Calculated properties

(010) MnSnSb2O8 surface (Cmmm), 3.4 Å film by HSE06 (remark: not the ground state) => ionization potential 6.31 eV
Ag3TeSe4 (Pmn21) by r2SCAN+SOC => density of states within about 0.4 eV of the Fermi level 0.410 states/eV per atom
YZrHCl (R3m) by PET-MAD-S 1.6 (machine-learned potential) (remark: without LO-TO splitting) => highest zone-center phonon frequency 1096 cm⁻¹
BaAuAl6 (P4/mmm), neutral Au on the Al site (Au_Al) (5-fold site), 32-atom cell, from the pure elements by WC (remark: doubtful: it includes the strain energy of another functional's geometry) => formation energy -1.16 eV
MgCN2 (R-3m) by DSH => calculated widest gap near the Fermi level 6.433 eV, calculated gap between filled and empty levels 6.433 eV
AgHg2AlS4 (I-42m) by PET-OMat-S (machine-learned potential) => elastic constant C44 25.41 GPa, Poisson's ratio (Hill average) 0.351, longitudinal speed of sound in a polycrystal 3.746 km/s, transverse speed of sound in a polycrystal 1.795 km/s, elastic Debye temperature 207.8 K
TiAuAl (Cmcm) by PBEsol => bulk modulus 145 GPa
(11-20) Y2Ni2Te surface (P-6m2), 4.0 Å film by r2SCAN => work function 3.83 eV
(001) rock-salt PbPo surface, 6.6 Å film by TASK => electron affinity 2.66 eV
(001) CsI2Br surface (Pnma), 9.7 Å film by HSEsol (remark: doubtful: it includes the strain energy of another functional's geometry) => surface energy 0.09 J/m²
MgCu5 (R32), neutral Cu monovacancy (V_Cu) (next to 10 Cu and 2 Mg), 24-atom cell by r2SCAN => mean outward shift of the defect site's first shell of neighbours -0.009 Å, largest shift of a host atom 0.230 Å
Rb2CrF6 (Fm-3m), neutral interstitial Rb (Rb_i), 36-atom cell, from the pure elements by PBEsol => formation energy -3.03 eV
KTlO2 (R-3m), H substituting for O, 1 in 26 by HSE06 => calculated widest gap near the Fermi level 2.209 eV, calculated gap between filled and empty levels 0.000 eV
La8As4PSe3 (R-3m), Sr-for-La substitution (Sr_La) (next to 3 As and 3 Se), 1 in 16 by r2SCAN => density of states within about 0.4 eV of the Fermi level 0.318 states/eV per atom
La2Au3AgSi4 (P-4m2), neutral O in an interstitial position (O_i), 30-atom cell, from the pure elements by HSE06 (remark: doubtful: it includes the strain energy of another functional's geometry) => formation energy -2.08 eV
LaYCo2 (Amm2), (010) surface, 4.0 Å film by PBEsol+SOC => net magnetic moment 0.32 μB per atom